Formula & Space group & System & Method & Remark & Calculated maximum gap around the Fermi energy [eV] \\
\hline
Cu$_2$Sr$_2$SSeF$_2$ & P4mm, No. 99 & neutral Cu-on-Se antisite, cell size N$_{atoms}$ = 32 & r²SCAN+D3(BJ) & doubtful & 1.069 \\